Simulation summary

| Crystal | Space group | System | Theory | Remark | Result |
|---|---|---|---|---|---|
| α-quartz SiO2 | - | complex of substitutional B on the Si site and a F interstitial defect | PBE0 | B_Si–F_i(0) can rearrange into a lower defect; B_Si–F_i can rearrange into a lower defect | transition level above valence band (0/-1) 4.27 eV |
| orthorhombic RbH2PO2 | Pnma | H self-interstitial | HSE06 | - | transition level above valence band (+1/-1) 4.43 eV; transition level below conduction band (+1/-1) 2.35 eV |
| CaZr0.625V0.375O3 | Pnma | random alloy | r2SCAN+U | - | mean sizes of spin moments in atomic spheres (V) 0.77 μB |
| zircon-type YAsO4 | I41/amd | interstitial As | r2SCAN with HSE06 band edges | - | transition level above valence band (+2/+1) 2.70 eV; transition level below conduction band (+2/+1) 3.42 eV; transition level above valence band (+1/0) 3.79 eV; transition level below conduction band (+1/0) 2.32 eV; transition level above valence band (0/-1) 4.73 eV; transition level below conduction band (0/-1) 1.38 eV |
| 4H-SiC | P63mc | complex of a C antisite on the Si site and a Si antisite on the C site | HSE06 | - | transition level above valence band (+1/0) 0.36 eV; transition level below conduction band (+1/0) 2.78 eV |
| ThCr2Si2-type BaRu2As2 | I4/mmm | dilute Mn solute | r²SCAN | it replaces Ru; with a chemical potential of -0.48 eV for the replaced atom | heat of solution from its element -0.08 eV |
| cubic double perovskite OsBa2NaO6 | - | - | r²SCAN | - | states at Fermi level with spin-orbit coupling 0.35 per eV per atom |
| cubic GaHfCo2 (110) | Fm-3m | GaHfCo2 termination above GaHfCo2 | r²SCAN | - | surface energy 2.17 J/m² |
| orthorhombic BeHg2Te3 | Cmc21 | Be self-interstitial | r2SCAN+rVV10 with HSE06 band edges | - | unpaired electrons (charge +2) 0.00; unpaired electrons (charge 0) 0.00; unpaired electrons (charge -1) 1 |
| 2H-WSe2 | P63/mmc | interstitial Fe | r2SCAN+rVV10 with HSE06 band edges | - | zero phonon line (hole capture at charge 0) 1.00 eV; relaxation energy (hole capture at charge 0) 0.18 eV; mean phonon energy (hole capture at charge 0) 25 meV; lower bound on the Huang Rhys factor (hole capture at charge 0) 7.2; classical barrier to nonradiative capture (hole capture at charge 0) 0.92 eV; emission peak if radiative (hole capture at charge 0) 0.82 eV |
| Hf0.262Sn0.738O2 | P42/mnm | random alloy | HSE06 | - | calculated band gap with spin-orbit coupling 3.61 eV; calculated gap bowing -0.21 eV |
| Sc2RuIn | P4/mmm | (100) surface, ending in RuIn over 2 Sc | r²SCAN | - | work function 3.96 eV |